DFT results

Q: What does r2SCAN+rVV10 give for Sn2SeS (Pmc21)?
A: The computed energy band gap is 0.74 eV.

Task: estimate the r2SCAN+U with the gap of HSE06, with independent particles result for ordered NiTa0.25Nb0.75SbO6 (P2) (gap: HSE06, wavelength: 193, period: 100, width: 30, height: 150).
Answer: real part of the film's complex refractive index at 193 nm 2.12 and imaginary refractive index k of the film at 193 nm 1.07

Task: estimate the Boltzmann equation in PET-OMat, on a structure that the potential relaxed and DFT didn't result for FeAl(BO3)2 (R-3) (temperature: 300, grain: 20).
Answer: mean ratio of phonon linewidth to phonon frequency at 300 K from the Boltzmann equation with MLIP force constants 0.86 %, ratio of coherences' conductivity κ_C to total lattice thermal conductivity at 300 K (Boltzmann equation, machine-learned force field) 1.72 %, four-phonon scattering fraction for heat-carrying phonons at 300 K (BTE, MLIP) 3.0 % and phonon MFP at 50% of cumulative κ_L at 300 K from the Boltzmann transport equation with an MLIP 37.7 nm

Q: What does r2SCAN, with independent particles give for TiWRe2 (R-3m)?
A: The imaginary refractive index k of the film at 365 nm is 3.06 and the real part of the film's complex refractive index at 365 nm is 3.87.

Task: estimate the hybrid DFT (HSE06) result for Li2CdGeS4 (I-42m).
Answer: computed energy band gap 3.40 eV
In experiments on Li2CdGeS4 (Pmn21), the band gap is 3.1 eV.

Task: estimate the a learned potential, at 300 K with vibrations, on a structure that the potential relaxed and DFT didn't result for Sc2CoCu (Fm-3m).
Answer: finite-temperature volume V at 300 K (MLIP, vibrations included) 16.25 Å3/atom

Task: estimate the r2SCAN+U result for a Sr2Y4Cu2Fe2O13(111) slab (C2/c).
Answer: surface energy σ 1.25 J m-2

Task: estimate the r2SCANh, of the electrons alone, at long wavelengths result for Bi2Ti2O7 (Cc).
Answer: optical anisotropy Δn 0.033 and refraction index 2.436

Task: estimate the DFT (r2SCAN) result for AuZn2 (I4/mmm).
Answer: crystallographic density D_x 11.88 g/cm^3, energy above the convex hull of competing phases 24 meV atom⁻¹, atomisation energy per atom 2.30 eV atom⁻¹ and electronic density of states at the Fermi level N(E_F) 0.24 per eV per atom

Task: estimate the DFT (r2SCAN) result for BeBON (R3m).
Answer: atomic volume 6.3 Å3/atom

Q: What does DFT (r2SCAN) give for Ba3Fe4O12 (Im-3m)?
A: The largest atom-resolved magnetic moment is 3.03 μ_B, the magnetisation μ_0M is 0.80 T, the magnitude of the spin polarization at the Fermi level is 40 % and the energetic preference for ferromagnetism over the lowest-lying alternative ordering is 77 meV per magnetic atom.

Q: What does HSEsol give for OF2 (Aea2)?
A: The computed direct gap E_g^dir is 6.42 eV, the crystallographic density D_x is 1.46 g/cm^3 and the energy above the convex hull of competing phases is 45 meV atom⁻¹.

Task: estimate the r2SCAN+rVV10 result for a C4H11NBr2(101) slab (Pnma).
Answer: surface energy σ 0.17 J m-2

Task: estimate the DFT (r2SCAN) result for BiTaNb2S6 (P6322) (temperature: 300).
Answer: r2SCAN BTE lattice thermal conductivity along c at 300 K 3.16 W/mK

Q: What does DFT (r2SCAN) give for the (100) surface of CsRbLuGaO4 (I-4)?
A: The surface energy σ is 0.77 J m-2.

Task: estimate the hybrid DFT (HSE06) result for CaVO(AsO4) (P2_1).
Answer: phonon MFP at 50% of cumulative κ_L at 300 K from the HSE06 Boltzmann transport equation 7.8 nm and fractional four-phonon scattering rate Γ_4/Γ_tot of heat-carrying phonons at 300 K from the HSE06 Boltzmann transport equation (BTE) 14.7 %

Task: estimate the HSE06+D3 result for wurtzite HgSe (non-spin-polarized).
Answer: crystallographic density D_x 8.22 g/cm^3
Experiment gives HgSe (cubic, F-43m) a density of 8.21 g/cm³ (298 K).

Q: What does r2SCAN+U give for Cs3CuO3 (C2/m)?
A: The atomic volume is 22.6 Å3/atom.

Task: estimate the DFT (r2SCAN) result for Li2CuIn2AlTe6 (I-42d) (gap: HSE06, wavelength: 248, thickness: 500).
Answer: computed Kane energy E_P of the lowest direct interband transition 2.19 eV

Task: estimate the r2SCAN+rVV10 result for Rb2ZrAs2 (Ibam).
Answer: frequency of the softest optical mode at the Brillouin-zone center 44 1/cm and highest optical phonon frequency for q → 0 including the nonanalytic term 295 1/cm

Task: estimate the DFT (r2SCAN) result for the (10-10) surface of LaPd2Hg3 (P6/mmm).
Answer: surface energy σ 0.57 J m-2

Task: estimate the r2SCAN+U result for Na10Cu5Ti4SnO20 (C2/m).
Answer: frequency of the softest optical mode at the Brillouin-zone center 108 1/cm

Q: What does DFT (r2SCAN) give for Zr6TiN6H2 (R-3m)?
A: The Allen-Dynes logarithmic average frequency ω_ln calculated with the r2SCAN functional is 29.1 meV, the London magnetic penetration depth of the defect-free crystal is 49 nm, the r2SCAN superconducting coherence length in the clean limit is 48 nm, the relative width of the superconducting gap distribution on the Fermi surface (r2SCAN functional) is 43 % and the r2SCAN-calculated λ × mean-squared phonon energy is 1286 meV².

Q: What does r2SCAN+rVV10 give for YScTe6 (Amm2)?
A: The magnetization M is 0.00 μB per atom.